DFT results

ωB97M-V//ωB97X-D3(BJ) run on the gas-phase dissociation TiH2F2 → TiH2F + F (remark: not checked against measurements; an electronic state is unsure) finished: bond strength (BDE, 0 K) = 5.98 eV
RPBE//rev-vdW-DF2 run on NH3(ads) on TaSi2(10-12) with Si termination (remark: the same calculation in rev-vdW-DF2 missed its lab check) finished: ΔE_ads (negative for stable adsorption) = -0.45 eV
DFT (r2SCAN) run on the Al vacancy on Lu-terminated C15 Al2Lu(100), ideal cut, lowest-energy termination (remark: not checked against measurements; its lowest form is Lu vacancy plus Lu on Al's site; uses lower magnetic states in which it wasn't relaxed; this ideal face wouldn't be stable in equilibrium) finished: Vineyard attempt frequency (along the faster of two perpendicular surface axes) = 21 THz, magnitude of the saddle's imaginary frequency (along the faster of two perpendicular surface axes) = 3.7 THz
r2SCAN on HSE06 geometries run on anatase TiO2 (#141), germanium substitutional on titanium, charge +1, spin 1/2, about Cs symmetry, nucleus: O with 3 Ti at 1.92 to 2.00 Å, 2.72 Å from the atom with the most spin, mean of 2 alike (remark: in a test radical the isotropic part was over 25% off the all-electron value) finished: isotropic ¹⁷O hyperfine constant A_iso = -10.6 MHz, A_dip(¹⁷O) (A∥ = A_iso + 2A_dip) = -8.31 MHz
DFT (r2SCAN) run on a-Ga-Zn-O (Ga:Zn = 2:1) containing an H_i defect, charge state q = +1, hydroxyl with r(O–Ga) = 1.85, 1.87 Å and r(H···O) = 1.44 Å to the next O (remark: a learned potential made the glass; this method's wavenumbers just missed their lab check) finished: ω(O-H), harmonic stretch = 2182 1/cm, interatomic distance of the O–H bond = 1.053 Å, Bader charge of H = 0.65 e
hybrid DFT (HSE06) run on monoclinic ZrO2, sulfur substitutional on oxygen, O sublattice position coordinated by 3 Zr atoms, mean separation 2.09 Å, total spin magnetization 1 μB (charge state +5), 0 μB (charge state +4), metastable state of the +4 defect (remark: it has rearranged away from the named sites; one charge is never the lowest (negative U); an unsure charge correction) finished: ΔQ (+5/+4) = 2.31 amu^½ Å, largest atom displacement on changing charge state, +5/+4 = 0.13 Å
optB88-vdW on rev-vdW-DF2 geometries run on clean platinum (111) surface, ordered monolayer of the thiol C12H10S (R-SH → RS* + ½ H2, R = biphenyl-4-yl), coverage 5 molecules nm⁻², 2 per surface cell (remark: this kind of calculation missed its lab check; such changes were mostly too negative; noisy by about 0.05 eV) finished: overlayer-induced change in work function ΔW = -2.55 eV
r2SCAN+rVV10 run on SO2 on an initially clean (111) surface of CoSi2, topmost layers Si-Co-Si, molecularly adsorbed at 0.91 per nm² (remark: not checked against measurements) finished: binding energy to the surface (negative if bound) = -2.58 eV
B2GP-PLYP-D3(BJ)//ωB97X-D3(BJ) run on gas-phase dissociative electron attachment e⁻ + AlCl2(OPh) → AlCl(OPh) + Cl⁻ (remark: not checked against measurements) finished: thermochemical onset at 0 K = 1.44 eV
DFT (r2SCAN) run on the (20-23)[1-210] symmetric tilt grain boundary in hcp Os finished: distance from the center of the largest interstitial hole to the nearest nucleus = 2.27 Å
ωB97M-V without VV10//ωB97X-D3(BJ) run on gaseous LaI3, name: lanthanum triiodide finished: μ = 0.69 D
HSE06-D3(BJ)//r2SCAN+rVV10 run on hydrogen-terminated GaN(0001) surface, reaction SiH2(g) + H* → SiH3* (insertion in a surface bond) at a surface Ga atom, H coverage of 3/4 monolayer, surface supercell of 1.05 nm² (remark: not checked against measurements; a structure isn't fully relaxed) finished: E_ads before reaction (negative = bound) = -1.98 eV, ΔE_rxn from the separated reactants to the product = -3.05 eV
r2SCAN+rVV10 run on amorphous AlN, reaction Al-N + H2 → Al-H + H-N of one molecule with one Al-N bond, at one 1.79 Å bond picked for a low product, with the attacked Al bonded to 4 N, and the leaving N to 3 Al at angles of 107° and 136° to the bond, before the molecule comes (remark: a learned potential made the glass) finished: Bader effective charge of the Al being attacked = 2.40 e, partial charge (Bader) on the leaving N = -2.33 e
RPBE//rev-vdW-DF2 run on decomposition CH3O* → HCHO* + H* over Si-terminated IrSi(011), indexed with b < a < c (remark: not checked against measurements) finished: reaction energy for separately adsorbed reactants and products = 0.61 eV
r2SCAN+rVV10 run on bare (100) face of TiN, reaction W(CO)6 → W(CO)5* + CO*, lateral cell area: 1.16 nm² finished: Bader atomic charge of the Ti atom taking part in the reaction, at the transition state = 1.88 e, Bader atomic charge of the W atom taking part in the reaction, at the transition state = 1.57 e, Bader atomic charge of the C atom taking part in the reaction, at the transition state = 0.60 e
r2SCAN on r2SCAN+rVV10 geometries run on clean (001)-oriented C54 TiSi2 surface, surface Ti atom (bonded to 2 H and 8 Si, and to B of the adsorbate; level with the adsorbate-free surface's top heavy atom) beside intact adsorbed B2H6, adsorbate coverage of 0.64 per nm² (remark: the thin slab distorts; the surface is metastable, as it has a lower form; at best metastable, as a reacted form is lower) finished: net Bader charge of the titanium atom in the ground state = 1.25 e, Bader atomic charge q(Ti) in the core-hole final state, hole charge counted = 0.84 e
DFT (PBEsol) run on hexagonal Sr-Ga compound SrGa2 (#191), r2SCAN lattice parameters and atomic positions finished: a-axis ρ₀λ figure of merit in the constant-mean-free-path approximation = 16.6 ×10⁻¹⁶ Ω m², resistivity–mean free path product for transport along c, constant-λ approximation = 36.4 ×10⁻¹⁶ Ω m², constant-mean-free-path ρλ (harmonic mean over the three principal axes) = 20.2 ×10⁻¹⁶ Ω m²
PBE0-D3(BJ) on r2SCAN+rVV10 geometries run on amorphous Si36N22C28H54 (SiCN:H, [H] = 39 at.%), reaction Si-CH3 + HCl → Si-Cl + CH4 of one molecule with one Si-CH3 bond, mean of representative bonds, n = 3 (remark: the same calculation in r2SCAN+rVV10 missed its lab check on reaction energies; the glass is a bond-switching model; many such bonds gave no path) finished: ΔE_rxn (vs. free molecule + empty glass, by-product removed to the gas phase, negative = favourable) = -1.24 eV
HSE06 (partly with r2SCAN force constants) + T-matrix and Boltzmann transport run on cubic BAs (#216), oxygen substitutional on arsenic, 1 × 10²⁰ defects per cm³ in the -1 charge state, 2 unpaired spins each, oxygen displaced from the lattice site on relaxation, excluding scattering by free carriers (remark: the same calculation in r2SCAN missed its lab check on dopants that give free carriers; leaves out scattering by the defect's spin or reorientation; from a small supercell, whose images affect the defect strongly) finished: ⟨τ_ph-def⁻¹⟩ at 1.5 THz (mass difference only) = 0.12 ns⁻¹, ⟨τ_ph-def⁻¹⟩ at 2 THz (mass difference only) = 0.38 ns⁻¹, ⟨τ_ph-def⁻¹⟩ at 3 THz (mass difference only) = 1.8 ns⁻¹, ⟨τ_ph-def⁻¹⟩ at 4 THz (mass difference only) = 6.1 ns⁻¹, ⟨τ_ph-def⁻¹⟩ at 6 THz (mass difference only) = 35 ns⁻¹, ⟨τ_ph-def⁻¹⟩ at 8 THz (mass difference only) = 64 ns⁻¹
HSE06 on r2SCAN geometries run on non-crystalline In–Ga–Zn oxide with [In]:[Ga]:[Zn] = 2:1:1, In atom (with a share of the trapped electrons; neighbours O at 2.11, 2.13 and 2.21 Å; nearest metal In at 2.93 Å; 2.74 Å from the defect) at interstitial H (charge -1; as a hydroxyl; nearest metals Ga at 2.5 Å, Ga at 2.6 Å, In at 2.7 Å, In at 2.7 Å and In at 2.8 Å) (remark: such values missed their lab check, which had only other elements; a learned potential made the glass; metals trap two of the electrons, and in HSE06 such forms are almost never as stable as charge +1; includes a lasting rearrangement of the glass) finished: ¹¹⁵In NMR quadrupolar coupling parameter C_Q = -294 MHz, quadrupolar asymmetry = 0.72
optB88-vdW//rev-vdW-DF2 run on conversion of surface-bound cyclo[C(CHCH)CHCHCHCH] to cyclo[C(CHC)CHCHCHCH] by O adatoms, with OH* as co-product, on Ru(10-11) (remark: the same calculation in rev-vdW-DF2 missed its lab check) finished: energy barrier measured from the isolated adsorbed reactants = 1.41 eV
r2SCAN+rVV10 run on Hf0.5Zr0.5O2:La (Pca2₁, 6.25% cation-site substitution, 1.56% of O sites vacant for charge balance), epitaxially strained to the (001) plane of the polar phase at -3% biaxial strain, in its own lowest-energy orientation, single Hf15Zr15La2O63 SQS (remark: not checked against measurements) finished: energy relative to the polar orthorhombic Pca2_1 film = -56.6 meV per formula unit
r2SCAN+rVV10 run on Mo_3/θ-TaN(0001):NH (1 ML, on the next N sites), lowest total energy among the structures sampled, no cluster-surface reaction (remark: this method missed its lab check; rests on an intact structure that is metastable against reacting with the surface; the program warned about an electronic state; the slab's magnetism may be an artefact; an idealized termination) finished: E_b = [n E_adatom/slab − E_cluster/slab − (n − 1) E_slab]/n = 0.53 eV, energy required to detach a single atom from the cluster onto the bare surface as an isolated adatom = 1.40 eV, excess energy per atom relative to the bulk metal = 2.70 eV, binding energy per atom relative to free atoms (positive = bound) = 3.29 eV
RPBE on r2SCAN+rVV10 geometries run on isolated Rh atom on defective free-standing ML GaS (one V_S, upper face) (remark: not checked against measurements; leaving the opening costs more) finished: E_b for penetration through the sheet, from the most stable site = 3.72 eV
ωB97M-V/C-PCM//B3LYP-D4 run on Si-O bond-breaking step in the aqueous etch of Si(CH3)(OH)2-OSiH3 (cluster model of an organosilicate low-k dielectric) by water aided by ethylenediamine, associative pathway, 3 additional explicit waters, etchant concentration 1 mol/L (remark: this method missed its lab check) finished: G_rel of the reactant complex (RC) at 25 °C, with the infinitely separated reactants set to zero = 4.4 kJ mol⁻¹, free energy of activation from the separated reactants to the first transition state at 25 °C (Si–O bond formation with 2 hydrogen transfers) = 54.7 kJ mol⁻¹, Gibbs free energy of the intermediate (adduct) relative to the separated reactants at 25 °C = 46.5 kJ mol⁻¹, G(TS2) − G(separated reactants) for the Si–O bond-breaking step at 25 °C = 61.2 kJ mol⁻¹, free energy of the product complex with respect to the isolated reactants at 25 °C = 12.0 kJ mol⁻¹
DFT (r2SCAN) run on O-covered fcc Ir(100), 14.4 O atoms nm⁻², random deposition followed by annealing, mean over 2 configurations, 118 Å² surface unit cell finished: mean Ir–O bond distance across the interface between added atoms and substrate = 1.98 Å
transition-state theory on optB88-vdW//r2SCAN+rVV10 run on pristine W(110), reaction Hf(OtBu)4 → Hf(OtBu)3* + OtBu* (Hf(OtBu)4 = tetrakis(tert-butoxo)hafnium) at a full inhibitor layer of butylphosphonic acid (bound by BuPO3H2 → PC4H10O3* + ½ H2; 5.4 per nm²), surface cell area 1.48 nm², p = 10 Pa (remark: not checked against measurements; a structure isn't fully relaxed; a surface atom is drawn up, over an unknown barrier; from a constrained structure, not a true saddle; the final products' energy is unknown; the top may be a constrained point on the way into the layer; with estimated vibrations) finished: common logarithm of the net per-site reaction rate in s⁻¹ at 150 °C, competition from other reactions ignored = -103.9, common logarithm of the net per-site reaction rate in s⁻¹ at 250 °C, competition from other reactions ignored = -85.5, common logarithm of the net per-site reaction rate in s⁻¹ at 350 °C, competition from other reactions ignored = -72.9
PBEsol on HSE06 geometries run on SiO2 on the polar faces of 4H-SiC, O vacancy (charge -1; spin moment 1 μB; 1.7 Å into the amorphous SiO2 from the interface at the C face (000-1) of 4H-SiC; nearest its centre are Si at 1.8 Å, O at 2.0 Å and O at 2.5 Å) in a stack (remark: atoms' shifts narrowly missed their lab check; one small model of the interface) finished: defect-induced initial-state ΔE_B(O 1s) for one atom at a distance of 3.0 Å from the defect center = -0.44 eV, defect-induced initial-state ΔE_B(C 1s) for one atom at a distance of 3.0 Å from the defect center = -0.16 eV, defect-induced initial-state ΔE_B(Si 2p) for one atom at a distance of 3.0 Å from the defect center = -0.24 eV, defect-induced initial-state ΔE_B(O 1s) for one atom at a distance of 3.2 Å from the defect center = -0.58 eV, defect-induced initial-state ΔE_B(C 1s) for one atom at a distance of 3.3 Å from the defect center = -0.44 eV, defect-induced initial-state ΔE_B(Si 2p) for one atom at a distance of 3.4 Å from the defect center = -0.58 eV
r2SCAN-D4/SMD//B3LYP-D4 run on aqueous cleavage of the Si-Ge bond of Si(OSiH3)3-GeH3 (a cluster model of SiGe under its native oxide) by water, +3 explicit H2O, pure H2O, associative (remark: this method missed its lab check; ωB97M-V's barriers for Ge and SiGe are far above those from measured etch rates) finished: effective activation Gibbs energy at 25 °C (maximum rise above the lowest preceding minimum, reactants included) = 88.7 kJ mol⁻¹, common logarithm of the transition-state theory (TST) rate per bond per second in pure water at 25 °C = -2.7
PBE0-D3(BJ)//ωB97X-D3(BJ) run on gas-phase dissociation As(tBu) → As + tBu (remark: not checked against measurements) finished: bond strength (BDE, 0 K) = 2.03 eV
optB88-vdW//rev-vdW-DF2 run on the reaction WF5* → WF4* + F* on Si-terminated tetragonal WSi2(112) (remark: this method puts whole depositions too far uphill) finished: reaction energy for separately adsorbed reactants and products = -0.77 eV
LC-ωPBE-D3(BJ)/SMD//B3LYP-D4 run on cleavage of the Sn–O bond by aqueous F⁻ in the Sn(OH)3-OSn(OH)3 cluster model of SnO2, 3 additional explicit waters, etchant concentration 1 mol/L, via initial coordination of the entering group to the metal (remark: this method missed its lab check; another path, with a much lower barrier, may be taken instead; the metal has fewer neighbors than in many solids, so may react far more easily than its film; the metal may hold too few waters; ωB97M-V's barriers on metals are below measured ones; forms with a further bridge, which can be much lower, were left out) finished: effective activation Gibbs energy at 25 °C (maximum rise above the lowest preceding minimum, reactants included) = 39.8 kJ mol⁻¹, per-bond log10 TST rate (rate in s⁻¹) for 1 M etchant at T = 25 °C = 5.8